First-principles data

We ran DFT (r2SCAN) on a Zr-for-In substitution complexed with an O interstitial in bixbyite In2O3 in Ia-3 (net charge +1, at the In lattice position having 6 O atoms 2.13 to 2.23 Å away) and found that its atoms-in-molecules (AIM) charge of one oxygen atom 1.0 Å from the defect's center is -0.68 e, its atoms-in-molecules (AIM) charge of one oxygen atom 1.5 Å from the defect's center is -0.73 e, its atoms-in-molecules (AIM) charge of one oxygen atom 2.1 Å from the defect's center is -1.31 e, its average Bader charge of 2 O atoms 2.3 Å from the defect center is -1.31 e, its atoms-in-molecules (AIM) charge of one oxygen atom 2.9 Å from the defect's center is -1.31 e and its atoms-in-molecules (AIM) charge of one indium atom 3.0 Å from the defect's center is 1.94 e.

When N on O's site next to a vacancy of O in cubic Sc2O3 in Ia-3 (charge -1, atom: O with 4 Sc at 2.06 to 2.17 Å, 2.8 Å from the defect) is calculated with DFT (r2SCAN) (remark: leaves out electrons in basins with no nucleus), the ground-state Bader charge of O is -1.38 e and the O Bader charge variation ΔQ with respect to the perfect lattice is 0.00 e.

When an O atom (bonded to H and C, and to Zn of the surface; donating an H bond to O) of intact adsorbed MeOH on clean surface of InGaZnO4 in the amorphous phase (surface coverage 0.86 nm⁻²) is calculated with r2SCAN on r2SCAN+rVV10 geometries (remark: one small patch, and a learned potential made the glass), the ground-state Bader charge of O is -1.23 e, the Bader atomic charge q(O) in the core-hole final state, hole charge counted is -0.74 e and the increase in the adsorbate's Bader electron population with the core hole (an overestimate of the charge transfer) is 0.22.

When an O atom (bonded to Mo; accepting an H bond from O) of intact adsorbed MoOCl4 on hydroxylated α-Al2O3(0001), with 15.3 bridging OH per nm² (coverage 0.73 per nm²) is calculated with r2SCAN on r2SCAN+rVV10 geometries (remark: a bond of the surface opens; less sure, as electrons probably drifted into a level that the hole pulls down), the Bader atomic charge q(O) in the core-hole final state, hole charge counted is -0.53 e and the increase in the adsorbate's Bader electron population with the core hole (an overestimate of the charge transfer) is 0.38.

When Au in an interstitial position in m-HfO2 (charge state +3) is calculated with DFT (r2SCAN), the atoms-in-molecules (AIM) charge of one oxygen atom 3.3 Å from the defect's center is -1.35 e and the average Bader charge of 2 O atoms 4.5 Å from the defect center is -1.32 e.

We ran DFT (r2SCAN) on a Sb-for-Sn substitution complexed with a missing O atom in rutile SnO2 (charge +1, atom: O with 2 Sn at 2.04 to 2.07 Å and 1 Sb at 2.13 Å, 2.1 Å from the defect) (remark: the vacancy's electrons may be shared out unevenly) and found that its ground-state Bader charge of O is -1.26 e and its O Bader charge variation ΔQ with respect to the perfect lattice is 0.03 e.

When a Sn-for-Si substitution complexed with F in an interstitial position in quartz (SiO2) in P3221 (charge -1, atom: O with 1 Si at 1.59 Å and 1 Sn at 1.96 Å, 2.0 Å from the defect) is calculated with DFT (r2SCAN), the ground-state Bader charge of O is -1.45 e and the O Bader charge variation ΔQ with respect to the perfect lattice is 0.17 e.

We ran r2SCAN on r2SCAN+rVV10 geometries on an O atom (bonded to C and Hf, and to 2 Mo of the surface) of intact adsorbed Hf(OMe)4 on Mo(110)-(2×1) with 0.5 ML of O in threefold hollow sites (surface coverage 0.89 nm⁻²) and found that its ground-state Bader charge of O is -1.20 e, its Bader atomic charge q(O) in the core-hole final state, hole charge counted is -0.75 e and its increase in the adsorbate's Bader electron population with the core hole (an overestimate of the charge transfer) is 0.40.

When an O atom (in C13H17HfO; bonded to C and Hf) of the adsorbed product of the step Si-H* + Hf(MeCp)2Me(OMe) → Si-Hf(MeCp)2(OMe)* + CH4 on Si(100)-(2×1), with one H on each dimer atom (coverage 0.85 per nm²) is calculated with r2SCAN on r2SCAN+rVV10 geometries (remark: the product may have lower forms), the ground-state Bader charge of O is -1.20 e, the Bader atomic charge q(O) in the core-hole final state, hole charge counted is -0.71 e and the increase in the adsorbate's Bader electron population with the core hole (an overestimate of the charge transfer) is 0.21.

We ran r2SCAN on r2SCAN+rVV10 geometries on an O atom (bonded to C, and to Ti of the surface) of intact adsorbed MeCHO on pristine TiN (100) facet (surface coverage 0.86 nm⁻²) and found that its ground-state Bader charge of O is -1.09 e, its Bader atomic charge q(O) in the core-hole final state, hole charge counted is -0.71 e and its increase in the adsorbate's Bader electron population with the core hole (an overestimate of the charge transfer) is 0.61.

When an O atom (bonded to C, and to Si of the surface; accepting an H bond from O) of intact adsorbed hexafluoroacetylacetone (enol) on bare NiSi (010) substrate (Pnma axes, b < a, c) (surface coverage 0.89 nm⁻²) is calculated with r2SCAN on r2SCAN+rVV10 geometries (remark: the thin slab distorts; the surface is metastable, as it has a lower form), the ground-state Bader charge of O is -1.32 e, the Bader atomic charge q(O) in the core-hole final state, hole charge counted is -0.81 e and the increase in the adsorbate's Bader electron population with the core hole (an overestimate of the charge transfer) is 0.54.

We ran r2SCAN on r2SCAN+rVV10 geometries on an O atom (in ClMoO2; bonded to Mo) of the adsorbed product of the step MoO2Cl2 → MoO2Cl* + Cl* on pristine GaN (10-10) facet (surface coverage 1.01 nm⁻²) (remark: the product may have lower forms) and found that its ground-state Bader charge of O is -0.71 e.

We ran DFT (r2SCAN) on an O interstitial in rock-salt MgO (charge -2, atom: O with 4 Mg at 1.83 Å and 4 O at 2.31 Å, part of the defect) and found that its ground-state Bader charge of O is -1.54 e and its O Bader charge variation ΔQ with respect to the perfect lattice is 0.13 e.

We ran DFT (r2SCAN) on an O atom (bonded to 1 Si at 1.60 Å and 1 Mo at 1.95 Å with an angle of 151°; 2.0 Å into the amorphous SiO2 from the electrode's outer plane) in a stack of amorphous SiO2 layer between (110)-oriented molybdenum electrodes with an additional 1.8 oxygen atoms per square nanometre (remark: one small model of the interface; the stack has a lower, rebuilt form) and found that its ground-state Bader charge of O is -1.46 e and its electron gain Δn at the core-hole site (bands within ~1 eV of E_F) is -0.04.

We ran r2SCAN on r2SCAN+rVV10 geometries on a surface O atom (bonded to 2 Ti, and to Si of the adsorbate; level with the adsorbate-free surface's top heavy atom) beside reacted SiMe3Cl (split into C3H9Si (on O) and Cl (on Ti)) on bare anatase TiO2(101) (coverage 0.86 per nm²) (remark: other products may be lower) and found that its ground-state Bader charge of O is -1.41 e and its Bader atomic charge q(O) in the core-hole final state, hole charge counted is -0.86 e.

When an O interstitial in beta-Ga2O3 in C2/m (net charge 0, at the O lattice position having 3 Ga atoms 1.84 to 1.94 Å away) is calculated with DFT (r2SCAN), the atoms-in-molecules (AIM) charge of one oxygen atom 2.6 Å from the defect's center is -1.30 e, the atoms-in-molecules (AIM) charge of one gallium atom 2.8 Å from the defect's center is 2.00 e, the atoms-in-molecules (AIM) charge of one oxygen atom 2.9 Å from the defect's center is -1.31 e, the average Bader charge of 2 O atoms 3.0 Å from the defect center is -1.30 e, the average Bader charge of 2 O atoms 3.1 Å from the defect center is -1.29 e and the atoms-in-molecules (AIM) charge of one gallium atom 3.1 Å from the defect's center is 1.92 e.

We ran r2SCAN on r2SCAN+rVV10 geometries on a surface O atom (bonded to 2 Zr, and to Si of the adsorbate; 0.1 Å above the adsorbate-free surface's top heavy atom) beside reacted trisilylamine (split into SiH3 (on O) and H6NSi2 (on Zr)) on clean monoclinic ZrO2(-111) surface (surface coverage 0.75 nm⁻²) (remark: other products may be lower) and found that its ground-state Bader charge of O is -1.52 e and its Bader atomic charge q(O) in the core-hole final state, hole charge counted is -0.90 e.

We ran DFT (r2SCAN) on an O interstitial in monoclinic HfZrO4 in Pc (polar orthorhombic phase, Hf and Zr in alternate (001) planes, charge -2, atom: O with 3 Zr at 2.09 to 2.85 Å, 1 Hf at 2.10 Å and 6 O at 2.30 to 2.70 Å, part of the defect) and found that its ground-state Bader charge of O is -1.26 e.

We ran r2SCAN on r2SCAN+rVV10 geometries on a surface O atom (bonded to Ir, and to C of the adsorbate; 0.9 Å above the adsorbate-free surface's top heavy atom) beside reacted hexafluorobutadiene (split into F (on Ir) and C4F5 (on Ir and O)) on Ir(111)-(2×2)-O (θ = 1/4, fcc sites) (surface coverage 0.98 nm⁻²) (remark: other products may be lower) and found that its ground-state Bader charge of O is -1.12 e and its Bader atomic charge q(O) in the core-hole final state, hole charge counted is -0.71 e.

We ran r2SCAN on r2SCAN+rVV10 geometries on an O atom (bonded to H and Si) of gaseous hydroxytrimethylsilane (SiMe3(OH)) (isolated molecule) and found that its ground-state Bader charge of O is -1.46 e and its Bader atomic charge q(O) in the core-hole final state, hole charge counted is -0.84 e.

When a surface O atom (bonded to H and 2 Zn; donating an H bond to O; 0.2 Å above the adsorbate-free surface's top heavy atom) beside reacted EtOH (split into C2H5O (on Zn) and H (on O)) on hydroxylated wurtzite ZnO(0001), with 5.6 bridging OH per nm² (coverage 0.92 per nm²) is calculated with r2SCAN on r2SCAN+rVV10 geometries (remark: the slab has an unscreened polarization field; other products may be lower), the ground-state Bader charge of O is -1.33 e and the Bader atomic charge q(O) in the core-hole final state, hole charge counted is -0.83 e.

We ran DFT (r2SCAN) on an O atom (bonded to 3 W at 2.04 to 2.20 Å; 1.3 Å outside the electrode's outer plane) in a stack of amorphous Al2O3 layer between (110)-oriented tungsten electrodes with an additional 6.2 oxygen atoms per square nanometre (remark: one small model of the interface; the stack has a lower, rebuilt form) and found that its ground-state Bader charge of O is -1.26 e.

We ran RPBE on O in an interstitial position in cubic Ni in Fm-3m (FM state, most stable position, O 6-fold coordinated to Ni) and found that its q_Bader(O) is -1.03 e, its oxygen atomic volume V from Bader partitioning is 7.5 Å3, its O magnetic moment is 0.16 Bohr magnetons and its change in total magnetic moment relative to the perfect crystal is -0.5 Bohr magnetons.